crystal & space group & functional & remark & mixing enthalpy with respect to P21/m PdTeO$_3$ and P21/m PtTeO$_3$ [meV per atom] \\
\hline
PdPtTe2O6 & P-1 & hybrid DFT (HSE06) & doubtful: it includes the strain energy of another functional's geometry & -0.966 \\